Calculated properties

crystal, space group, method, shear modulus [GPa], elastic modulus [GPa], Poisson's ratio ν, density [g cm⁻³], modulus of hydrostatic compression [GPa], AU
orthorhombic Cd2Eu, Imma, r2SCAN, 13.7, 36.8, 0.35, 7.62, 39.3, 1.5
orthorhombic Sr3BaS4, Cmmm, r2SCAN+rVV10, 32.9, 81.6, 0.24, 3.84, 52.1, 0.67
orthorhombic Ir2Rh3Sr2B4, Fmmm, r2SCAN, 93.8, 238, 0.27, 9.59, 169, 0.28
Co2MnGe, Fm-3m, r2SCAN, 108, 277, 0.28, 8.87, 213, 0.68
olivine NiMgSiO4, -, r2SCAN+U, 84.8, 214, 0.26, 4.07, 147, 0.17
CrMnIrGa, F-43m, r2SCAN, 75.8, 198, 0.30, 11.1, 166, 2.7
tetragonal PdRh4Ta5, P4/mmm, r2SCAN, 86.3, 232, 0.34, 15, 247, 1.7
tetragonal NiFeZrSc, P4mm, r2SCAN, 48.9, 128, 0.30, 6.49, 108, 0.36
orthorhombic NiGe2 (nickel digermanide), Cmce, r2SCAN, 50.5, 133, 0.32, 7.62, 124, 0.80
tetragonal Cu4Ge, I4/m, r2SCAN, 50.9, 137, 0.35, 8.92, 148, 1.1
trigonal BaGeTeO6, P-31c, r2SCAN, 49.4, 128, 0.30, 5.44, 100, 1.3
Ca2NiB10, Pbam, r2SCAN, 125, 299, 0.20, 3.17, 166, 0.75
SrGa3(BO3)4, R32, r2SCAN, 60.4, 162, 0.34, 4.43, 159, 0.63
Sr6Mg2N, Fm-3m, r2SCAN, 10.9, 28.0, 0.28, 2.89, 21.3, 2.1
rhombohedral Al2ZnAu4Sc, R-3m, r2SCAN, 29.2, 80.7, 0.38, 11.6, 107, 2.0
La2NiGeN, P21/m, r2SCAN, 35.7, 94.4, 0.32, 6.72, 87.4, 0.51
quaternary Heusler GaNiCoMn, -, r2SCAN, 95.8, 244, 0.27, 8.51, 180, 1.2
hexagonal V2GeN, P63/mmc, r2SCAN, 84.2, 215, 0.28, 6.58, 160, 0.23
monoclinic Sc4GeTe2S, P2/m, r2SCAN, 51.4, 126, 0.23, 5.02, 77.4, 0.46
rhombohedral AuIr2CoLa6, R3, r2SCAN, 14.8, 38.6, 0.31, 8.04, 33.1, 0.54
tetragonal Zn5Zr4Sc, P4/mmm, r2SCAN, 48.2, 126, 0.30, 6.67, 107, 1.6
cubic AlRhSc4, F-43m, r2SCAN, 34.5, 90.8, 0.32, 4.12, 82.2, 0.12
monoclinic InNa4SbO6, C2, r2SCAN, 57.3, 142, 0.24, 4.86, 87.6, 0.49
monoclinic ZnY6Te3Se2, C2/m, r2SCAN+rVV10, 40.5, 101, 0.25, 5.91, 67.6, 1.2
tetragonal RuCuSr2O6, I4/m, r2SCAN, 66.0, 171, 0.29, 6.00, 133, 0.91
trigonal PtCsTeO6, P312, r2SCAN, 22.1, 58.5, 0.32, 5.66, 45.9, 2.8
tetragonal Fe2ScGe2, I4/mmm, r2SCAN, 53.4, 140, 0.31, 6.46, 120, 0.83
tetragonal RuNb2Ta2, I4/mmm, r2SCAN, 83.1, 221, 0.33, 12.7, 219, 0.08
hexagonal ZnLa6Sb2, P-62m, r2SCAN+rVV10, 23.4, 60.2, 0.28, 6.48, 46.6, 0.18
Ga2(SO4)(TeO3)(OH)2, P21/m, r2SCAN+rVV10, 30.8, 79.0, 0.28, 4.39, 51.9, 1.6
C3H6NNaO4, P21/c, r2SCAN+rVV10, 14.1, 35.9, 0.27, 1.87, 24.2, 2.1
monoclinic Ti4CaS8, C2/m, r2SCAN, 29.8, 74.2, 0.24, 2.90, 45.1, 1.7